Simulation summary

According to DFT-HSE06, a neutral S vacancy in ScAsS in P4/nmm (48-atom cell) (remark: doubtful: the moment doesn't fit the electron count, so bands are partly filled on this k-mesh) has a computed energy separation between the highest filled and lowest empty states of 0.000 eV, a net magnetic moment of the simulation cell (spin only) of 0.999 μB and a max. atomic spin moment m_s of 0.073 μB.
According to DFT-r2SCAN, the (010) surface of Ba2CaAg2S4 in C2/m (4.0 Å film) has a conduction band minimum below the vacuum level of 1.7 eV.
At the DFT-PBEsol level, an Au4Cu3(100) slab in I4/mmm (7.3 Å film) shows a computed energy gap of 0.0 eV.
At the vdW-DF3-opt2 level, a MgYScAl(110) slab in F-43m (5.0 Å film) shows a density of states N(E) averaged over approximately E_F ± 0.2 eV of 1.710 states/eV per atom.
According to DFT-r2SCAN, Si substituting for In in Hf3InN in Cmcm (1 in 6) has a density of states N(E) averaged over approximately E_F ± 0.4 eV of 0.449 states/eV per atom.
At the DFT-HSE06 level, Ba3LaO4 in Pmn21 shows a computed energy gap of 0.0 eV.
At the HISS level, a slab cut parallel to the (010) plane of Ba4Ag2N (about 12 Å thick (on the ordered crystal's own axes), with Pb for the outermost Ba) shows a density of states N(E) averaged over approximately E_F ± 0.2 eV of 0.531 states/eV per atom.
According to BEEF-vdW, a neutral tin vacancy (site 3 of 3) in Sr2Mg3GaSn4 in P-4m2 (30-atom cell, from the pure elements) (remark: doubtful: it includes the strain energy of another functional's geometry) has a defect formation energy of 0.7 eV.
According to LAK, a neutral Sb-on-Te antisite (6-fold site) in a sheet of Bi2Sb2Se3Te3 (20-atom cell) has a computed widest gap in the density of states around E_F of 0.353 eV and a computed energy separation between the highest filled and lowest empty states of 0.353 eV.
At the MACE-MPA-0 (machine-learned potential) level, La3GeS2 in Immm (remark: without LO-TO splitting) shows a maximum zone-center phonon frequency (no LO-TO splitting) of 214 cm^-1.
According to HISS, a slab cut parallel to the (100) plane of Ca2MgPt2 (about 9 Å thick, with Sr for the outermost Ca) (remark: doubtful) has a density of states N(E) averaged over approximately E_F ± 0.2 eV of 0.405 states/eV per atom.
At the DFT-r2SCAN level, a neutral yttrium-on-magnesium antisite in Mg3Y3PdAuCu in P3 (27-atom cell) shows a density of states N(E) averaged over approximately E_F ± 0.4 eV of 0.736 states/eV per atom.
At the PBEsol+DMFT level, a palladium-on-silver substitution in Cr2AgSe4 in I41/amd (1 in 4) shows a maximum dynamically screened moment of a d shell in the paramagnetic state of 3.117 μB and a largest instantaneous d-electron local moment of 3.360 μB.
At the DFT (LDA) level, a gallium-on-zinc substitution in Au7Zn in Fm-3m (1 in 4) (remark: doubtful: it includes the strain energy of another functional's geometry) shows a substitution energy E_sub of 0.0 eV.
At the DFT-HSE06 level, neutral oxygen in an interstitial position in PtAu2Cu3 in C2/m (36-atom cell, from the pure elements) (remark: doubtful: it includes the strain energy of another functional's geometry) shows a defect formation energy of 1.6 eV.
At the DFT (LDA) level, a phosphorus-on-sulfur substitution in Y2S2Se in Immm (1 in 14) shows a net magnetic moment of the simulation cell (spin only) of 1 μB and a max. atomic spin moment m_s of 0.578 μB.